With PET-MAD-S 1.6 (machine-learned potential), we obtain for Zr2GeSi3N8 (R3m) a mean atomic volume of 10.4 Å³ per atom. Calculations on monoclinic GaAlKRbH8 (P2/m, monoclinic) with DFT (PBEsol) yield a mean atomic volume of 11.9 Å³ per atom.